Simulation summary

r2SCAN+rVV10 predicts that RbLaPo$_2$ in R-3m has a mean Bader effective charge Q$_B$ of Rb of 0.77 e, a mean Bader effective charge Q$_B$ of La of 1.70 e and a mean Bader effective charge Q$_B$ of Po of -1.23 e.
DFT (r2SCAN) predicts that Hf$_3$ZrC$_2$Sb$_2$ in P3m1 has a mean Bader effective charge Q$_B$ of Hf of 1.70 e, a mean Bader effective charge Q$_B$ of Zr of 1.62 e, a mean Bader effective charge Q$_B$ of C of -2.26 e and a mean Bader effective charge Q$_B$ of Sb of -1.10 e.
DFT (r2SCAN) gives AuZn$_7$ in Fm-3m a mean Bader effective charge Q$_B$ of Au of -0.86 e and a mean Bader effective charge Q$_B$ of Zn of 0.12 e.
r2SCAN+U gives SrMg$_{30}$CoO$_{32}$ in P4/mmm a mean Bader effective charge Q$_B$ of Sr of 1.46 e, a mean Bader effective charge Q$_B$ of Mg of 1.74 e, a mean Bader effective charge Q$_B$ of Co of 1.32 e and a mean Bader effective charge Q$_B$ of O of -1.72 e.
r2SCAN+U gives Na$_2$CuCrF$_7$ in Pnma a mean Bader effective charge Q$_B$ of Na of 0.92 e, a mean Bader effective charge Q$_B$ of Cu of 1.47 e, a mean Bader effective charge Q$_B$ of Cr of 2.06 e and a mean Bader effective charge Q$_B$ of F of -0.77 e.
DFT (r2SCAN) predicts that Ga$_3$Ge in Fm-3m has a mean Bader effective charge Q$_B$ of Ga of 0.08 e and a mean Bader effective charge Q$_B$ of Ge of -0.24 e.
DFT (r2SCAN) gives Hf$_4$C$_2$SbAs in P-6m2 a mean Bader effective charge Q$_B$ of Hf of 1.77 e, a mean Bader effective charge Q$_B$ of C of -2.25 e, a mean Bader effective charge Q$_B$ of Sb of -1.10 e and a mean Bader effective charge Q$_B$ of As of -1.47 e.
DFT (r2SCAN) gives VMnSi$_4$ in C2/m a mean Bader effective charge Q$_B$ of V of 0.83 e, a mean Bader effective charge Q$_B$ of Mn of 0.06 e and a mean Bader effective charge Q$_B$ of Si of -0.22 e.
DFT (r2SCAN) predicts that Mg$_2$RhIn$_3$ in P6$_3$/mmc has a mean Bader effective charge Q$_B$ of Mg of 1.49 e, a mean Bader effective charge Q$_B$ of Rh of -1.38 e and a mean Bader effective charge Q$_B$ of In of -0.54 e.
DFT (r2SCAN) predicts that Y$_{10}$Sn$_3$Sb$_3$ in P-62m has a mean Bader effective charge Q$_B$ of Y of 1.32 e, a mean Bader effective charge Q$_B$ of Sn of -2.28 e and a mean Bader effective charge Q$_B$ of Sb of -2.12 e.
DFT (r2SCAN) predicts that ZrTi2Pd4As4 in Pm has a mean Bader effective charge Q$_B$ of Zr of 1.73 e, a mean Bader effective charge Q$_B$ of Ti of 1.46 e, a mean Bader effective charge Q$_B$ of Pd of -0.44 e and a mean Bader effective charge Q$_B$ of As of -0.72 e.
r2SCAN+rVV10 gives SrLaAgS$_3$ in Pnma a mean Bader effective charge Q$_B$ of Ag of 0.21 e, a mean Bader effective charge Q$_B$ of Sr of 1.56 e, a mean Bader effective charge Q$_B$ of La of 1.89 e and a mean Bader effective charge Q$_B$ of S of -1.22 e.